reaction Cu(hfac)(cod)* → Cu(hfac)* + cod* on Al-terminated θ-CuAl2(001) precovered with 13.7 H per nm², 1.83 nm² cell, cod: 1,5-cyclooctadiene, hfac: hexafluoroacetylacetonate by harmonic transition-state theory on rev-vdW-DF2 (remark: this method missed its lab check on clean surfaces' barriers; the surface itself rearranges; the layer rearranges into a higher form than its reference, and a lower one may exist; an adsorbed state may be short-lived; it may split as it lands; the barrier may be too high, as the path starts above the reactants' lowest state; may include a further rebuilding of the surface; the path may rise further; only an estimate, as no saddle converged; may be too fast, as any rise to the separated fragments isn't counted; further bonds break past the saddle) → log10 of the forward rate constant in s⁻¹ at 200 °C 1.4, log10 of the forward rate constant in s⁻¹ at 300 °C 3.4, log10 of the forward rate constant in s⁻¹ at 400 °C 4.8
adsorbed Co(CO)3(NO) splitting into adsorbed Co(CO)2(NO) and adsorbed CO on the Si-terminated (111) facet of CoSi2, precovered with 2.7 N(CH3)2 nm⁻², 1.12 nm² cell by harmonic transition-state theory on RPBE//rev-vdW-DF2 (remark: DFT didn't follow the whole path; may be too fast, as any rise to the separated fragments isn't counted; the reactant is unbound in this method, so this means little) → log10 of the forward rate constant in s⁻¹ at 200 °C -4.5, log10 of the forward rate constant in s⁻¹ at 300 °C -1.9, log10 of the forward rate constant in s⁻¹ at 400 °C 0.0